Computed values

compound	space group	system	theory	remark	result
ZrAsS	Immm	(100) surface, 7.2 Å film	PET-MAD-S 1.6 (machine-learned potential)	-	surface energy per unit area 1.3 J m-2
LiZrRhSn	F-43m	neutral vacancy on the Rh sublattice (V_{Rh}), 32-atom host supercell	PBEsol	-	total magnetic moment per cell 0.969 μB; largest on-site spin moment 0.059 μB
Ti2NbCo6Pt3	Pm	-	r2SCAN+rVV10	-	density of states N(E) averaged over approximately EF ± 0.4 eV 0.755 states/eV per atom
Hf6CN5(010) surface	Cmmm	6.8 Å thick layer	HSE06	doubtful	density of states N(E) averaged over approximately EF ± 0.2 eV 0.156 states/eV per atom
Be17Zr2	R-3m	neutral Be vacancy (10-fold site), 38-atom cell	LDA	-	density of states N(E) averaged over approximately EF ± 0.4 eV 0.191 states/eV per atom
disodium cyanamide (Na2CN2)	C2/m	-	HSE06	-	theoretical minimum direct band gap 4.423 eV
W3Mo3Al2	Pmm2	Hf substituting for W (site 1 of 2), 1 in 12	r²SCAN	-	ΔE_sub -0.1 eV
ordered CuGaSe1.5Te0.5	C2	In substitutional on Ga (In_{Ga}), sublattice concentration 1/8	r²SCAN	-	lattice parameter a 12.72 Å; b lattice parameter 5.736 Å; unit cell dimension c 5.748 Å; doped-site bond distance d_avg, averaged over the 4 nearest neighbours 2.641 Å; relative variation of the volume per atom 1.494 %
Y3NiIn5	-	(10-10) film, about 13 Å thick (on the ordered crystal's own axes), with Tl for the outermost In	PBEsol	-	density of states N(E) averaged over approximately EF ± 0.2 eV 0.548 states/eV per atom
TiNi3Si8	R-3m	Ge substituting for Si (site 1 of 4), 4.17% Ge	LDA	-	density of states N(E) averaged over approximately EF ± 0.4 eV 0.397 states/eV per atom
Ba3MnSn2O9	P-3m1	neutral Mn-on-Sn antisite, 30-atom cell	PBEsol	-	total magnetic moment per cell 9 μB; largest on-site spin moment 2.527 μB
YFe4Ge2	P42/mnm	(100) surface, 7.1 Å film	PBEsol	-	work function 4.6 eV
Mn3Sn2	R-3m	(10-11) surface, 4.5 Å film	r²SCAN	not the ground state	density of states N(E) averaged over approximately EF ± 0.2 eV 0.562 states/eV per atom; DOS spin polarization near EF -14.01 %; largest on-site spin moment 4.188 μB
rhombohedral bismuth ferrite	R3c	Cr substitutional on Fe (Cr_{Fe}), sublattice concentration 1/6	PBEsol	-	total magnetic moment per cell 2 μB; largest on-site spin moment 3.591 μB
HfZr2SiC4(11-20) surface	P3m1	8.6 Å thick layer	r²SCAN	-	conduction band minimum below the vacuum level 2.5 eV
Ir2CoZn(110) surface	P4mm	5.7 Å thick layer	PBEsol	-	⟨dNN⟩ 2.514 Å; extent of the slab's atomic coordinates along the surface normal 4.129 Å; shortest interatomic distance 2.457 Å
ordered TaW0.5Mo0.5N2	P3m1	As substitutional on N (As_{N}) (next to 6 Ta), sublattice concentration 1/16	r²SCAN	-	ΔE_sub 5.3 eV
NbCoAl	Amm2	neutral vacancy on the Co sublattice (V_{Co}) (site 1 of 3), 36-atom host supercell	vdW-DF-C09	-	density of states N(E) averaged over approximately EF ± 0.4 eV 0.984 states/eV per atom
Sc6FeZn5(001) surface	Immm	13.7 Å thick layer	HSE06	-	theoretical energy gap 0.0 eV
Sr2LaNbN4	Pmn2_1	neutral interstitial Sr (Sr_{i}), 32-atom host supercell	PBEsol	doubtful	total magnetic moment per cell 0.214 μB; largest on-site spin moment 0.010 μB
Sc3PdAg2(110) surface	P4/mmm	9.4 Å thick layer	PET-OMat-S (machine-learned potential)	-	surface energy per unit area 1.0 J m-2
V2CSi	P6_3/mmc	neutral vacancy on the Si sublattice (v_{Si}), 32-atom host supercell	r²SCAN	-	density of states N(E) averaged over approximately EF ± 0.4 eV 0.562 states/eV per atom
BaPdSb2	Cmcm	-	HISS	doubtful	density of states N(E) averaged over approximately EF ± 0.2 eV 0.243 states/eV per atom
PtPd4Cu3	Pmma	neutral Pt-on-Cu antisite defect (Pt_{Cu}) (site 1 of 3), pure-element reservoirs, 32-atom supercell	r2SCAN+SOC	doubtful: it includes the strain energy of another functional's geometry	E_form 0.1 eV
RhPt4Al5(101) surface	P4/m	8.5 Å thick layer	HSE06	-	theoretical energy gap 0.0 eV
Pd8Ag	-	(100) slab, ~8 Å thick ({110} of the parent cubic lattice), outermost Pd replaced by Pt	PBEsol	-	work function 5.4 eV
SrMg2PtGa	I4mm	(100) surface, 8.7 Å film	HISS+SOC	-	density of states N(E) averaged over approximately EF ± 0.2 eV 0.448 states/eV per atom
A15 chromium(111) surface	-	5.5 Å thick layer	r²SCAN	doubtful	⟨dNN⟩ 2.234 Å; shortest interatomic distance 2.218 Å
SrFeB(100) surface	P4/nmm	5.5 Å thick layer	PBEsol+DMFT	-	maximum PM-phase persistent d-shell moment 0.760 μB; largest equal-time local magnetic moment of any d shell 1.841 μB; quasiparticle mass enhancement factor m*/mb 1.704
Ag2AlBSe4(100) surface	I-4	11.5 Å thick layer	PBEsol	-	conduction band minimum below the vacuum level 4.8 eV
InB4N4P	R3m	As substitutional on P (As_{P}), with 14.3% arsenic	PBEsol	-	density of states N(E) averaged over approximately EF ± 0.4 eV 0.158 states/eV per atom
MgCd2Zn3O6	Pm	-	r²SCAN	-	lattice parameter a 5.721 Å; b lattice parameter 3.314 Å; unit cell dimension c 8.332 Å